Computed values

Mg₂RhCu₃ (space group R3̄m)
functional: r²SCAN+rVV10
rigidity modulus: 50 GPa
modulus of elasticity in tension: 132 GPa

Fe₂Co₁₃ (space group C2/m)
functional: r2SCAN
rigidity modulus: 109 GPa
modulus of elasticity in tension: 278 GPa

Al4CO4 (space group Cmc21)
functional: r²SCAN+rVV10
rigidity modulus: 72 GPa
modulus of elasticity in tension: 185 GPa

Ba2PtCu (space group Amm2)
functional: r²SCAN+rVV10
rigidity modulus: 16 GPa
modulus of elasticity in tension: 41 GPa

Sc₁₆MnAl₄₇ (space group I4/mmm)
functional: r2SCAN
rigidity modulus: 81 GPa
modulus of elasticity in tension: 188 GPa

DyIr₃B₂ (space group P6/mmm)
functional: r2SCAN
rigidity modulus: 136 GPa
modulus of elasticity in tension: 348 GPa

La3Ni3Al (space group Cmcm)
functional: r2SCAN
rigidity modulus: 7 GPa
modulus of elasticity in tension: 22 GPa

TlCrF₄ (space group C2/c)
functional: r²SCAN+U
rigidity modulus: 22 GPa
modulus of elasticity in tension: 58 GPa

CuHf7Zr8O32 (space group I-42m)
functional: r2SCAN
rigidity modulus: 24 GPa
modulus of elasticity in tension: 69 GPa

NdNi₂Al₃ (space group P6/mmm)
functional: r2SCAN
rigidity modulus: 73 GPa
modulus of elasticity in tension: 181 GPa

Zr₂Mo₂C₃ (space group R3̄m)
functional: r2SCAN
rigidity modulus: 122 GPa
modulus of elasticity in tension: 314 GPa

petzite (Ag₃AuTe₂)
functional: r²SCAN+rVV10
rigidity modulus: 13 GPa
modulus of elasticity in tension: 36 GPa

SrAlSnH (space group P3m1)
functional: r²SCAN+rVV10
rigidity modulus: 36 GPa
modulus of elasticity in tension: 85 GPa

LaCrO3 (space group Pnma)
functional: r²SCAN+rVV10
rigidity modulus: 98 GPa
modulus of elasticity in tension: 251 GPa

Zr₉O₂N₄ (space group P3̄c1)
functional: PBEsol
rigidity modulus: 121 GPa
modulus of elasticity in tension: 304 GPa

Mg₂Ge₃O₈ (space group R3̄m)
functional: r2SCAN
rigidity modulus: 61 GPa
modulus of elasticity in tension: 160 GPa

Pr₂Ni₃Ge₅ (space group Ibam)
functional: r2SCAN
rigidity modulus: 62 GPa
modulus of elasticity in tension: 157 GPa

Ag₂CdIn₂S₅ (space group I4̄2d)
functional: r2SCAN
rigidity modulus: 15 GPa
modulus of elasticity in tension: 42 GPa

RbPaO3 (space group Pm-3m)
functional: r2SCAN
rigidity modulus: 71 GPa
modulus of elasticity in tension: 183 GPa

MnIrAl2 (space group P4/mmm)
functional: r2SCAN
rigidity modulus: 102 GPa
modulus of elasticity in tension: 247 GPa

TaS₅ (space group P2₁/m)
functional: r2SCAN
rigidity modulus: 14 GPa
modulus of elasticity in tension: 36 GPa

Th2Zn2In (space group Cmmm)
functional: r2SCAN
rigidity modulus: 35 GPa
modulus of elasticity in tension: 92 GPa

AgCuCdSiTe₄ (space group I4̄)
functional: r2SCAN
rigidity modulus: 19 GPa
modulus of elasticity in tension: 50 GPa

Mn₅Fe (space group Cmmm)
functional: r2SCAN
rigidity modulus: 52 GPa
modulus of elasticity in tension: 132 GPa